Calculations on a self-trapped hole in defect spinel Zn2Ti3O8 with r²SCAN yield an E_trap of 0.45 eV, an E_t − E_v of 1.60 eV, a lattice distortion energy of 1.15 eV and an activation energy for hopping of 0.25 eV.
With r2SCAN with HSE06 band edges, we obtain for S vacancy in Y2ZnS4 [Pnma] (site 8d at 0.17 0.52 0.25, in the growth that favours it most) (remark: further charges may be stable) a defect formation energy at mid-gap of 1.49 eV.
With r²SCAN, we obtain for a random alloy of MnIr1−xPdx (x = 0.25) [P4/mmm, tetragonal] a mean magnitude of m_s(Mn) inside atomic spheres of 3.64 μB.
Calculations on WMoS4 (010) [Cmm2, orthorhombic] (terminated by 2 S, with WMo beneath, from the bulk band edges) with HSE yield an electron affinity of 4.1 eV.
Calculations on scheelite-type SrZnF4 (001) (terminated by 2 F, with SrZn beneath) with r²SCAN yield a Δz of surface F (positive away from the slab center) of -0.08 Å.
With r2SCAN with HSE06 band edges, we obtain for antisite Ba on the La sublattice (Ba_La) in Ba4La3F17 [P1, triclinic] (crystallographic site 1a located at 0.34, 0.21, 0.91) (remark: further charges may be stable) a (0/-1) charge transition level above the VBM of 2.38 eV and a (0/-1) charge transition level below the CBM of 5.89 eV.
With HSE, we obtain for antisite Mg on the Bi sublattice (Mg_Bi) in BiMgVO5 [P21/c, monoclinic] (remark: further charges may be stable) a (+1/-1) charge transition level above the VBM of 0.77 eV and a (+1/-1) charge transition level below the CBM of 3.63 eV.
With r2SCAN+rVV10, we obtain for the (10-1) surface of Cs6GaSb3 [P21/m] (ending in Cs over 2 Cs, Sb, Cs and 2 Sb, from the bulk band edges) an ionization potential (IP) of 1.9 eV.